Calculated properties

* Ni2Sn (Pmmn): DFT (PBEsol) cell volume per atom 13.9 A^3/atom
* B3 W2 (#44): SevenNet-l3i5 (machine-learned potential) cell volume per atom 9.9 A^3/atom